Simulation summary

Within HSE, ErFeO$_{3}$ orthoferrite (structure from r2SCAN relaxation) (remark: on the structure from r²SCAN, of the electrons alone, at long wavelengths) is found to have a refractive index (RI) of 2.23 and a birefringence of 0.0569.